DFT results

Crystal & Space group & Functional & Remark & E$_{form}$ [eV atom⁻¹] \\
\hline
LiMg$_{3}$W$_{2}$Pd$_{18}$ & I4mm, no. 107 & GGA-PBEsol & - & -0.32 \\
Mg$_{3}$Y$_{3}$IrZn$_{2}$ & P$\bar{6}$2m, no. 189 & PET-MAD-S 1.6 (machine-learned potential) & - & -0.44 \\
LaPdAuIn & R3m & MS1 & doubtful: it includes the strain energy of another functional's geometry & -0.79 \\
Sr$_{2}$ScZrO$_{6}$ & P2$_{1}$/c, no. 14 & HSE & doubtful: it includes the strain energy of another functional's geometry & -3.06 \\